At the a learned potential, in random cells that it relaxed and DFT didn't level, tetragonal Sc2MgZrAs4 (scandium magnesium zirconium arsenide) in I4/mmm (pair: Mg Zr) shows a MLIP ordering energy (MLIP-relaxed cells, no DFT relaxation) of 4 meV/atom.